First-principles data

Bi4S3Te3 [Cm], sheet, 1 layer by PET-MAD-S 1.6+D3(BJ) (machine-learned potential) -> formation energy -0.30 eV per atom